Calculated properties

[r2SCAN+rVV10] Ba3 Ge2 N2 in P21/m: heat of formation = -0.81 eV atom⁻¹
[r2SCAN meta-GGA] Co in Fm-3m: heat of formation = 0.00 eV atom⁻¹; vs experiment: formation enthalpy 0.11 kcal/mol (β, fcc, 298 K, relative to α hexagonal Co)
[r2SCAN+U] Ag1 Cr2 O8 Y1 in I-4: heat of formation = -2.02 eV atom⁻¹
[r2SCAN meta-GGA] wolframite-type indium orthovanadate: heat of formation = -2.22 eV atom⁻¹
[r2SCAN+rVV10] Al3 Tc1 in Immm: heat of formation = -0.36 eV atom⁻¹
[r2SCAN meta-GGA] Sc3TlN in Pm-3m: heat of formation = -1.21 eV atom⁻¹
[r2SCAN meta-GGA] C4 O1 Zr5 in R-3m: heat of formation = -1.39 eV atom⁻¹
[r2SCAN meta-GGA] Mo1 Nb1 in Cmmm: heat of formation = -0.08 eV atom⁻¹
[HSE06+D3] CuC2NH5I in C2/c: heat of formation = -0.20 eV atom⁻¹
[r2SCAN+rVV10] Sb1 Sc2 Te1 in P63/mmc: heat of formation = -1.29 eV atom⁻¹
[r2SCAN meta-GGA] Gd2HgS4 in Fd-3m: heat of formation = -1.72 eV atom⁻¹
[r2SCAN meta-GGA] Zn2VN3 in Cmc21: heat of formation = -0.59 eV atom⁻¹